Q: What does r2SCAN+rVV10 with HSE06 band edges give for ZnTe (110) covered by RbO (011)?
A: The band offset VBM(RbO) − VBM(ZnTe) is 1.22 eV and the band offset CBM(RbO) − CBM(ZnTe) is 2.68 eV.

Q: What does r2SCAN with HSE06 band edges give for the InP (110)/Er3Si5 interface (remark: this method failed a lab check: a barrier's change between two contacts on one III–V crystal; this method failed a lab check: a barrier's change between two nitrides or other such compounds on Si or Ge; 4f levels left out)?
A: The electron barrier height is 0.420 eV and the hole barrier height is 0.916 eV.